PBEsol+DMFT predicts that Pt replacing Ni (Pt_Ni) in nickel germanate in No. 141 (1-in-8 replacement) has a largest lasting moment of a d shell in the paramagnet of 1.884 μB and a largest instantaneous moment of a d shell of 1.915 μB.
PBEsol+DMFT predicts that Y replacing Ti (Y_Ti) in L12 TiIr3 (1-in-8 replacement) has a largest lasting moment of a d shell in the paramagnet of 0.064 μB and a largest instantaneous moment of a d shell of 1.566 μB.
PBEsol+DMFT predicts that Zn replacing Ge (Zn_Ge) in ScFeGe in No. 139 (1-in-10 replacement) has a largest lasting moment of a d shell in the paramagnet of 0.404 μB and a largest instantaneous moment of a d shell of 1.768 μB.
PBEsol+DMFT gives TaNbS4 in No. 6 a largest lasting moment of a d shell in the paramagnet of 0.254 μB, a largest instantaneous moment of a d shell of 1.692 μB and a mass enhancement of the quasiparticles of 1.091.